Calculated properties

With r²SCAN, we obtain for anatase-type SnO₂ ((001) biaxial strain, ε∥ = +2.4%, ε⊥ = 0) (remark: without LO-TO splitting) a highest Γ-point phonon frequency of 676 cm⁻¹. When unstrained SnO2 (rutile, P42/mnm) is measured, the highest zone-centre phonon is 782 cm⁻¹ (single crystal, B2g).